DFT-HSE06 run on WBa2O5 (C2/c) finished: bulk modulus = 83 GPa
SevenNet-0+D3(BJ) (machine-learned potential) run on PbGa2Br6 (R3) finished: bulk modulus = 14 GPa
MACE-MPA-0 (machine-learned potential) run on ScZnRhO4 (Imma) finished: bulk modulus = 155 GPa
DFT-PBEsol run on RuNbK2O6 (P4/mmm) (remark: doubtful) finished: bulk modulus = 191 GPa
Stillinger-Weber (force field) run on Hg2Cd4Se2Te3S (C2) finished: bulk modulus = 49 GPa
MACE-MPA-0 (machine-learned potential) run on Al5NbTi2 (Pmmm) finished: bulk modulus = 135 GPa
DFT-PBEsol run on SnCaBa2Te4 (P2/m) finished: bulk modulus = 37 GPa
DFT-PBEsol run on InAl3AsBi3 (R3m) finished: bulk modulus = 45 GPa